{"compound": "ScSbSeTe2", "space_group": "P1", "system": "neutral Te-on-Sb antisite (site 2 of 3), 30-atom cell, from the pure elements", "method": "vdW-DF-cx", "remark": "doubtful: it includes the strain energy of another functional's geometry", "formation energy [eV]": 1.0}
{"compound": "Sn2Pr", "space_group": "Cmmm", "method": "SOGGA", "density of states within about 0.2 eV of the Fermi level [states/eV per atom]": 2.301, "spin polarisation near the Fermi level [%]": 76.84, "largest spin moment on one atom [μB]": 1.965}
{"compound": "Mn3Cr2V", "space_group": "P4/mmm", "system": "neutral manganese-on-vanadium antisite defect, pure-element reservoirs, 24-atom supercell", "method": "rVV10", "remark": "doubtful: it includes the strain energy of another functional's geometry", "formation energy [eV]": 0.6}
{"compound": "AgPt3La2Si4", "space_group": "P-4m2", "system": "neutral silicon-on-platinum antisite defect (5-fold site), pure-element reservoirs, 40-atom supercell", "method": "MACE-MPA-0 (machine-learned potential)", "formation energy [eV]": 1.7}
{"compound": "V2Y2O7", "space_group": "C2/m", "system": "chlorine-on-oxygen substitution (site 3 of 3), 1/21 substitution", "method": "r²SCAN", "remark": "doubtful: the cells may differ in a second way, such as a distortion that only some of them made, so their differences needn't come from the stated change", "substitution energy [eV]": 2.4}
{"compound": "RuNb3", "space_group": "Pm-3n", "system": "neutral missing niobium atom, 32-atom supercell, Ru-rich conditions", "method": "HSE", "remark": "doubtful: it includes the strain energy of another functional's geometry", "formation energy [eV]": 3.5}
{"compound": "zircon-type CrYO4(110) slab", "system": "5.0 Å thick", "method": "PBEsol+DMFT", "largest lasting moment of a d shell in the paramagnet [μB]": 0.984, "largest instantaneous moment of a d shell [μB]": 1.789, "mass enhancement of the quasiparticles": 2.924}
{"compound": "LiNbO3-type MgTiO3", "space_group": "R3c", "method": "r2SCAN+rVV10", "computed widest gap near the Fermi level [eV]": 3.889, "computed gap between filled and empty levels [eV]": 3.889, "experiment": "MgTiO3 (geikielite, R-3): band gap = 3.7 eV"}